First-principles data

Compound & Space group & Theory & DOS within ~0.4 eV of EF [states/eV per atom] & G_Hill [GPa] & Isotropic Young's modulus in the Voigt–Reuss–Hill (VRH) scheme [GPa] & Frequency of the highest optical mode at Γ in the computed cell [cm-1] & Poisson's ratio from the Hill-averaged bulk and shear moduli & Speed of sound (longitudinal, polycrystalline) [km s⁻¹] \\
\hline
tetragonal Li2HfZn2In & I4/mmm & PBEsol & 0.421 & 39.80 & 96.65 & 417.8 & 0.214 & 3.836 \\